| formula | symmetry | case | theory | density of states within about 0.2 eV of the Fermi level [states/eV per atom] |
|---|---|---|---|---|
| WRu3CoSi5 | P4mm | (1 1 0) surface plane, 6.2 Å thick film | r2SCAN+rVV10 | 0.572 |